DFT results

We ran PBEsol on B1 Ba2 Br1 N2 [R3̄m] and found that its formation energy per atom is -1.48 eV per atom. We ran AM05 on Al2 Cd1 Te4 [I422] (remark: doubtful: it includes the strain energy of another functional's geometry) and found that its formation energy per atom is -0.21 eV per atom. We ran LDA on Mo2 Ni1 Ru3 [P3m1] (remark: doubtful: it includes the strain energy of another functional's geometry) and found that its formation energy per atom is 0.10 eV per atom. When Ge4 Si1 Sn5 [Imm2] is calculated with HSE06, the formation energy per atom is 0.08 eV per atom. We ran PBEsol on B2 In1 N4 Sc1 [I4̄2m] and found that its formation energy per atom is -0.51 eV per atom. We ran PBEsol+D3(BJ)-ATM on Ca3PBr3 [Pm-3m] and found that its formation energy per atom is -2.00 eV per atom. When Al5 Rh2 Ru3 [P2/m] is calculated with AM05, the formation energy per atom is -0.84 eV per atom. We ran optB88-vdW on Cr1 In1 Ru2 [R3̄m] (remark: not the ground state; doubtful: it includes the strain energy of another functional's geometry) and found that its formation energy per atom is 0.22 eV per atom. We ran r2SCAN on Co4 La2 Nb3 Ta1 [C222] and found that its formation energy per atom is 0.04 eV per atom. When TiAg2 [P6/mmm] is calculated with LDA, the formation energy per atom is 0.00 eV per atom. We ran HSE06 on sodium tetrathioantimonate [P4̄3m] and found that its formation energy per atom is -0.83 eV per atom. We ran r2SCAN+rVV10 on Cl1 Ge1 Sr1 [R3̄m] and found that its formation energy per atom is -1.68 eV per atom. When Cl4 Li1 Mg1 Rb1 [I4mm] is calculated with r2SCAN, the formation energy per atom is -2.04 eV per atom. When As1 In3 Sb2 [P6₃mc] is calculated with LDA (remark: doubtful: it includes the strain energy of another functional's geometry), the formation energy per atom is -0.08 eV per atom. When Ga1 Ni2 Si1 [P6₃/mmc] is calculated with r2SCAN, the formation energy per atom is -0.32 eV per atom. We ran LDA on In2 P2 Sr1 [R3̄m] and found that its formation energy per atom is -0.64 eV per atom. When HfTiMoNi [F-43m] is calculated with r2SCAN, the formation energy per atom is -0.23 eV per atom. We ran PBEsol on F4 S3 Se1 Zn4 [P1] and found that its formation energy per atom is -1.29 eV per atom. When Co1 P1 Pd1 [P4/nmm] is calculated with SevenNet-0 (machine-learned potential), the formation energy per atom is -0.61 eV per atom. We ran MACE-MPA-0 (machine-learned potential) on In1 Pd5 [P6̄2m] and found that its formation energy per atom is -0.31 eV per atom. We ran r2SCAN on Pt4 V1 [I4/m] and found that its formation energy per atom is -0.39 eV per atom. When Ge2 Sb2 Se5 [R3m] is calculated with LDA (remark: doubtful: it includes the strain energy of another functional's geometry), the formation energy per atom is -0.18 eV per atom. When Ag4 Ru1 Ti3 [P4/mmm] is calculated with r2SCAN+D3(BJ)-ATM, the formation energy per atom is -0.11 eV per atom. When As1 In5 P1 Sb3 [Imm2] is calculated with PBEsol, the formation energy per atom is -0.09 eV per atom. We ran WC on Ca1 Se1 Sr1 Te1 [R3m] and found that its formation energy per atom is -1.98 eV per atom. We ran TM on Ge1 Nb2 Sc2 Sn1 [Imma] and found that its formation energy per atom is -0.60 eV per atom. When Al1 In1 S3 [Cc] is calculated with WC (remark: doubtful: it includes the strain energy of another functional's geometry), the formation energy per atom is -0.79 eV per atom. We ran PBEsol on magnesium gallium selenide [P4̄2m] and found that its formation energy per atom is -0.74 eV per atom. We ran vdW-DF-cx on Ag1 Ca2 Sn1 [Fm3̄m] and found that its formation energy per atom is -0.60 eV per atom. When Ag2 S3 Se1 Y2 [Cm] is calculated with PET-OMAD-S (machine-learned potential), the formation energy per atom is -1.33 eV per atom. We ran BEEF-vdW on C1 N2 O3 Y6 [C2/m] and found that its formation energy per atom is -2.24 eV per atom. When MgCa3O4 [P-43m] is calculated with SCAN (remark: doubtful: it includes the strain energy of another functional's geometry), the formation energy per atom is -2.95 eV per atom.